According to DFT-LDA, the (1 1 0) facet of cubic MgHfNiZn (F-43m) (4.4 Å film) (remark: doubtful) has a DOS near EF (about ±0.2 eV) of 0.801 states/eV per atom.
At the HSE level, the (1 1 0) facet of tetragonal CaLa4Au5 (P4/mmm) (10.4 Å film) shows a DOS near EF (about ±0.2 eV) of 0.663 states/eV per atom.
At the rev-vdW-DF2 level, the (1 0 0) facet of tetragonal Ru2CoNiAl4 (I4/mmm) (10.4 Å film) shows a DOS near EF (about ±0.2 eV) of 0.640 states/eV per atom.
According to GGA-PBEsol, a (10-10)-oriented slab of Ti6SnSb2 (about 12 Å thick (on the ordered crystal's own axes), with Ta for the outermost Ti) has a DOS near EF (about ±0.2 eV) of 0.917 states/eV per atom.
At the r²SCAN level, the (110) surface of MnFe2Pt2Ni (P4/mmm) (3.8 Å film) (remark: not the ground state) shows a DOS near EF (about ±0.2 eV) of 0.669 states/eV per atom, a spin polarization around the Fermi energy of -50.43 % and a largest atomic spin magnetic moment of 4.183 μ_B.
At the DFT-LDA level, HgBiAs (P3m1) shows a DOS near EF (about ±0.2 eV) of 0.248 states/eV per atom and a Fermi velocity averaged over the Fermi surface of 7.358 10⁵ m/s.
At the GGA-PBEsol level, the (1 1 0) facet of tetragonal ordered Hf1.5Zr0.5Rh (P4/mmm) (6.9 Å film) shows a DOS near EF (about ±0.2 eV) of 0.920 states/eV per atom.
According to PBEsol+SOC, LaCoSb2 (P4/nmm) has a DOS near EF (about ±0.2 eV) of 0.619 states/eV per atom, a largest atomic spin magnetic moment of 0.892 μ_B and a largest single-atom μ_orb (magnitude) of 0.057 μ_B.
At the r²SCAN level, the (1 1 0) facet of cubic RuPdZnGa (F-43m) (6.4 Å film) shows a DOS near EF (about ±0.2 eV) of 0.616 states/eV per atom.
At the GGA-PBEsol level, the (0 0 1) facet of monoclinic Ta2Nb9 (C2/m) (18.6 Å film) shows a DOS near EF (about ±0.2 eV) of 1.355 states/eV per atom.
At the r²SCAN level, the (010) surface of BaMgAl2Si (Imm2) (9.2 Å film) (remark: doubtful) shows a DOS near EF (about ±0.2 eV) of 0.569 states/eV per atom.
At the r2SCAN+SOC level, the (0001) facet of hexagonal Au2Bi3 (P6_3/mmc) (20.0 Å film) shows a DOS near EF (about ±0.2 eV) of 0.521 states/eV per atom.